First-principles data

Sr3AlO (No. 221) | GGA-PBEsol | enthalpy of formation -1.18 eV per atom
Ge3Sn3Si2 (No. 8) | mBEEF (remark: doubtful: it includes the strain energy of another functional's geometry) | enthalpy of formation 0.09 eV per atom
La4Ru4AlGa (No. 5) | GGA-PBEsol | enthalpy of formation -0.37 eV per atom
Ta6CrRu (No. 139) | MACE-MPA-0 (machine-learned potential) | enthalpy of formation -0.14 eV per atom